| crystal | symmetry | method | computed band gap [eV] |
|---|---|---|---|
| GaAl4Pt | #123 | rev-vdW-DF2 | 0.0 |